[r2SCAN with half a core hole] amorphous oxide with a metal composition of In:Ga:Zn = 1:3:2, O atom (neighbours Ga at 1.83 Å (which has 4 O), Ga at 1.90 Å (4 O), In at 2.26 Å (6 O)), melt-quench model no. 7, without defects, 1 eV smearing, energy calibration from the experimental ZnO peak position (remark: not checked against measurements; a learned potential made the glass): O K-edge XANES peak height (absolute cross section, peak 1 of 4) = 1.14 Mb, O K-edge XANES peak height (absolute cross section, 2nd of 4 peaks) = 1.13 Mb, peak absorption cross section σ_peak at the oxygen K edge (3rd peak out of 4) = 0.86 Mb, oxygen K-edge X-ray absorption cross section at peak 4 of 4 = 0.42 Mb
[r2SCAN+rVV10] adsorbate-free Rh (111) facet, Si atom (in SiH; bonded to H, and to 3 Rh of the surface) of reacted SiH2 (split into SiH (on Rh) and H (on Rh)), adsorption density 1.01 nm⁻² (remark: other products may be lower): bonded Si–H distance = 1.49 Å, shortest Si(adsorbate)–Rh(surface) bond length = 2.28 Å, max. Si-Rh bond length (adsorbate-substrate) = 2.29 Å, z coordinate relative to the highest non-hydrogen atom of the slab without adsorbate = 1.7 Å
[PBEsol on rescaled r2SCAN geometries] cubic AlSc in Pm-3m, freestanding (110) thin film (t = 0.24 nm), thickness of 1 atomic plane (remark: the relaxation wasn't fully converged): N(EF) = 1.55 states/(eV atom)
[RPBE//rev-vdW-DF2] CH3CHOH on Ir(111) with 2.5 Me-amd nm⁻² preadsorbed, 1.61 nm² cell, Me-amd: N,N'-dimethylacetamidinate (remark: the same calculation in rev-vdW-DF2 missed its lab check on clean surfaces; the clean surface's cell may differ in width): adsorption energy relative to that on the clean surface (positive = destabilized) = 0.53 eV
[PBEsol ΔSCF on r2SCAN+rVV10 geometries] hydroxylated rutile SnO2(110) with 4.7 terminal and 4.7 bridging OH per nm², Cl atom (in Cl5Si2; bonded to Si; one of 5 alike) of the adsorbed product of the step O-H* + Si2Cl6 → O-Si(SiCl3)Cl2* + HCl (SiCl3 = trichlorosilyl), adsorption density 0.78 nm⁻² (remark: its lab check passed, but had no case like this; the product may have lower forms): Cl 2p3/2 core ionization energy (relative to the vacuum level of the surface with no adsorbate, calibrated using one experimental peak) = 205.13 eV
[PBEsol on r2SCAN+rVV10 geometries] Pb-doped BaTiO3 perovskite (6 Pb replacing Ba per 8 f.u.), 1 SQS cell, unstressed, sp. gr. P4mm, apc ≤ bpc ≤ cpc (remark: not checked against measurements): a-axis Born effective charge averaged over the Ti atoms = 6.36 e, site-averaged b-axis Born effective charge of titanium = 6.36 e, Born effective charge along c averaged over all Ti ions = 5.20 e, a-axis Born effective charge averaged over the O atoms = -3.28 e, site-averaged b-axis Born effective charge of oxygen = -3.28 e, Born effective charge along c averaged over all O ions = -2.86 e
[r2SCAN+rVV10] (0001) face of β-Si3N4 bearing 6.0 NH2 and 6.0 NH per 100 Å², reaction N-H* + B(OMe)3 → N-B(OMe)2* + MeOH (first ligand exchange), lateral cell size 1.50 nm²: ZPVE correction to ΔE‡ referenced to the adsorbed reactants = -0.10 eV, zero-point correction to ETS − E(separated reactants) = -0.09 eV, ZPE contribution to the adsorption energy of the intact reactant = 0.01 eV, ΔZPE (separated reactants → separated products) = -0.04 eV
[r2SCAN on HSE06 geometries] alpha-Al2O3 in R-3c, Y on Al's site next to Zr on Al's site, charge -1, spin 1, about C1 symmetry, nucleus: O with 3 Al at 1.82 to 2.06 Å and 1 Y at 2.23 Å, 3.34 Å from the atom with the most spin (remark: in a test radical the isotropic part was over 25% off the all-electron value): ¹⁷O Fermi contact term = -5.90 MHz, ¹⁷O dipolar hyperfine coupling T (A∥ = a_iso + 2T) = -1.66 MHz
[ωB97M-V/C-PCM//B3LYP-D4] breaking of the germanium–germanium bond in Ge(OH)3-GeH3 (a molecular model of germanium) by the HF2⁻ anion with the NH4⁺ cation in water, 3 more waters included explicitly, 1 mol dm⁻³ etchant with its components already associated, proceeds associatively (remark: this method missed its lab check): free energy of the pre-reaction complex with respect to the isolated reactants at 25 °C = 32.4 kJ/mol, relative Gibbs energy of TS1 (Ge-F bond forming and H transfer, 25 °C, separated reactants taken as zero) = 47.2 kJ/mol, G_rel of the 1st intermediate (adduct, T = 25 °C, referenced to separated reactants) = 23.9 kJ/mol, G_rel of the second TS (Ge–Ge bond rupture, 25 °C, zero at the isolated reactants) = 137.3 kJ/mol, Gibbs free energy of the second intermediate (bond cleaved, new group on the central atom) relative to the separated reactants at 25 °C = 133.5 kJ/mol, free energy of the third activated complex (H transfer) relative to the sum of the individual reactant free energies at 25 °C = 139.4 kJ/mol
[HSE06] a Ge dangling bond (backed by three Ge) with added NH2 near the interface of GeO2 on Ge(001), 0.8 Å into the Ge from interface 1 (remark: one site in one model; the site was built around H, so may be tight; a lower structure may be missing; not checked against measurements): passivation reaction energy (negative = exothermic) with N2 and H2 molecules as reservoirs, EF at mid-gap of Ge = -0.90 eV, passivation reaction energy ΔEr (products minus reactants, NH3 source, 1/2 H2 by-product, EF at mid-gap of Ge) = 0.21 eV
[PBEsol ΔSCF on r2SCAN+rVV10 geometries] bare zinc-blende ZnS(110), surface Zn atom (bonded to 3 S, and to O of the adsorbate; 0.3 Å below the adsorbate-free surface's top heavy atom) beside intact adsorbed MeOH, coverage 0.82 per nm² (remark: its lab check passed, but had no case like this; its calibration, in a metal, may not carry over): Zn 2p3/2 core ionization energy (relative to the vacuum level of the surface with no adsorbate, calibrated using one experimental peak) = 1027.05 eV
[HISS] O vacancy in amorphous In–Ga–Sn–O with a cation ratio In:Ga:Sn of 4:1:1 (remark: a learned potential made the glass; not checked against measurements; leaves out sites that trap nothing; some of its traps are shallow in r2SCAN, and may ionise in a larger cell): SD of the (+2/0) CTL over sites = 0.50 eV, standard deviation among sites of the charge-state transition level (+2/0), after any energetically downhill hop in either charge state = 0.55 eV, σ[ε(+2/0)] over sites, both charges kept on one site = 0.32 eV
[optB86b-vdW on r2SCAN geometries] TaN in P-6m2, dissolved Au, rich limits set by the pure elements or spontaneous vacancies, ignoring other compounds (remark: not checked against measurements): activation energy for interstitial diffusion at equilibrium under Ta-rich conditions, referenced to the most stable site = 10.75 eV, activation energy for interstitial diffusion at equilibrium under N-rich conditions, referenced to the most stable site = 13.42 eV
[transition-state theory on HSE06-D3(BJ)//r2SCAN+rVV10] clean Si(111)-2×2 with adatoms, reaction GeH3SiH3(g) → GeH2SiH3* + H* (dissociative adsorption; GeH2SiH3 goes to the Si adatom and H to the Si rest atom) at an adatom and the nearest rest atom (bare Si and bare Si), 1.54 nm² cell (remark: r2SCAN+rVV10 missed its lab check on barriers): log10 of the surface reaction rate constant in s⁻¹, starting from the adsorbed state, at 800 °C = 10.8, log10 of the surface reaction rate constant in s⁻¹, starting from the adsorbed state, at 1000 °C = 11.0
[PBEsol on HSE06 geometries] bixbyite In2O3 in Ia-3, Au substituting for In, charge +1, spin 1/2, on the In site with 6 O at a mean 2.18 Å, about Ci symmetry, nucleus: In with 6 O at 2.11 to 2.23 Å, 3.84 Å from the atom with the most spin, mean of 2 alike (remark: this charge is never the stable one; the isotropic part lacks core polarization): isotropic hyperfine coupling constant a_iso for ¹¹⁵In = -4.01 MHz, ¹¹⁵In anisotropic HF coupling A_aniso (A∥ = A_iso + 2A_aniso) = 0.70 MHz
[HSE06] 4H-CSi, P–C complex (P_C–C_i), quasi-cubic (k) C site, total magnetic moment 1 μB for q = +2 and 0 μB for q = +1, metastable configuration for q = +1 (remark: the pair isn't bound at some charges; such values missed their lab check): reorganization energy in charge state +2, from the optimized geometry of charge state +1 = 0.61 eV, Huang–Rhys factor in charge state +2, starting from the geometry of charge state +1 = 13, 1D effective phonon energy ħΩ, charge +2, +2/+1 CCD = 41 meV, reorganization energy in charge state +1, from the optimized geometry of charge state +2 = 0.47 eV, Huang–Rhys factor in charge state +1, starting from the geometry of charge state +2 = 9.4, 1D effective phonon energy ħΩ, charge +1, +2/+1 CCD = 44 meV
[optB88-vdW//rev-vdW-DF2] surface reaction SiBrI_ads → SiI_ads + Br_ads on tetragonal MoSi2(110) terminated by both Mo and Si atoms (remark: not checked against measurements): ΔE_rxn (species adsorbed separately) = -0.16 eV
[r2SCAN on HSE06 geometries] monoclinic HfO2 in P21/c, Hg on Hf's site, charge -3, spin 1/2, about C1 symmetry, nucleus: O with 3 Hf at 2.07 to 2.16 Å, 2.64 Å from the atom with the most spin (remark: this charge is never the stable one; in a test radical the isotropic part was over 25% off the all-electron value): ¹⁷O Fermi contact term = -44.9 MHz, ¹⁷O dipolar hyperfine coupling T (A∥ = a_iso + 2T) = -4.74 MHz
[r2SCAN+rVV10] a-Si2N2O (1.7 NH2 nm⁻², 3.4 OH nm⁻², 3.4 NH nm⁻²), etch step (*O)SiF3 + H2O(g) → *OH + SiF3(OH)(g) (H2O breaking the last Si-O back bond; once the site has reacted with 2 HF; the site also has a dative bond to *NH2), Si with initial-state bonds to F at 1.64, 1.64 and 1.67 Å, to N at 1.74 Å and to O at 1.77 Å, 1.77 Å bond cleaving, in a 1.18 nm² cell (remark: its edge-sharing tetrahedra may be unusually reactive; one patch of a glass that a learned potential made; one site of one small amorphous model; other bonds change too; the reference surface relaxed to a lower form; the surface is metastable, as it has a lower form): interatomic distance between the newly bonded O and H atoms in the product = 1.00 Å
[ωB97X-D3(BJ)] product complex of the gas-phase ligand exchange SiF4 + Al(N(CH3)2)3 → SiF3N(CH3)2 + Al(N(CH3)2)2F, singlet spin state: Al-F bond distance (bond that forms during the reaction) = 1.67 Å, Al–F Mayer BO (bond made in the reaction) = 1.09
[LAK on r2SCAN geometries] amorphous oxide with a metal composition of In:Ga:Zn = 1:3:6, Zn atom (bonded to 4 O at 1.88 to 2.00 Å), pristine, quenched model 5 (remark: such values missed their lab check; a learned potential made the glass): ⁶⁷Zn quadrupole coupling C_Q (eQV_zz/h) = -18.9 MHz
[DD-RSH-CAM] InAl3As4 in P-43m, P on Al's site, an ordered alloy: charge-state transition level (+2/+1) referenced to the VBM = 0.87 eV, charge-state transition level (+2/+1) under the CBM = 1.39 eV, charge-state transition level (+1/0) referenced to the VBM = 1.20 eV, charge-state transition level (+1/0) under the CBM = 1.06 eV, charge-state transition level (0/-1) referenced to the VBM = 1.79 eV, charge-state transition level (0/-1) under the CBM = 0.47 eV
[RPBE//rev-vdW-DF2] the reaction Ru(PhEt)(chd)* + O* → Ru(PhEt)* + cyclo[CH(O)CH2CH2CHCHCH]* on Ru(0001) precovered with 5.0 O per nm², 1.59 nm² cell, PhEt: ethylbenzene, chd: 1,3-cyclohexadiene (remark: the barrier may be too high, as the path starts above the reactants' lowest state; the path may rise further; only an estimate, as no saddle converged): ETS − EIS, with the reactants adsorbed separately as the initial state = 2.85 eV
[PBEsol on r2SCAN geometries] tetragonal Al3Ru2 in I4/mmm, vacancy-mediated Ge diffusion, Al-site species + V_Al pair, chemical-potential range cut off by elemental precipitation or spontaneous vacancies, stability against other compounds not imposed (remark: the same calculation in r2SCAN missed its lab check; an upper bound; diffusion in real samples may be far faster): activation energy for diffusion including vacancy formation in the ruthenium-rich limit = 2.80 eV, activation energy for diffusion including vacancy formation in the aluminum-rich limit = 3.92 eV